DFT results

alpha-quartz SiO2 (P3221), (Ge_Si + C_O) complex, charge 0, spin 1, about C1 symmetry, nucleus: O with 2 Si at 1.61 to 1.62 Å, 2.75 Å from the atom with the most spin by DD-PBE0 on HSE06 geometries → Fermi contact hyperfine coupling a_iso of ¹⁷O -12.2 MHz, ¹⁷O anisotropic hfi parameter (A∥ − a)/2 -2.03 MHz, ¹⁷O C_Q -5.23 MHz, spin-up minus spin-down electron count in the atom's Voronoi cell 0.030 electrons
monoclinic HfO2 (P21/c), Mn on Hf's site, charge +1, spin 2, about C1 symmetry, nucleus: O with 3 Hf at 2.05 to 2.14 Å, 5.19 Å from the atom with the most spin by DD-PBE0 on HSE06 geometries (remark: the ground state is unsure) → Fermi contact hyperfine coupling a_iso of ¹⁷O -2.88 MHz, ¹⁷O anisotropic hfi parameter (A∥ − a)/2 -3.64 MHz, spin-up minus spin-down electron count in the atom's Voronoi cell 0.084 electrons